First-principles data

gas-phase dissociative ionization e⁻ + Ru(PhEt)(dmbd) → Ru(dmbd) + PhEt⁺ + 2 e⁻, PhEt: ethylbenzene, dmbd: 2,3-dimethylbutadiene by PBE0-D3(BJ)//ωB97X-D3(BJ) (remark: not checked against measurements) => 0 K thermochemical threshold energy 11.61 eV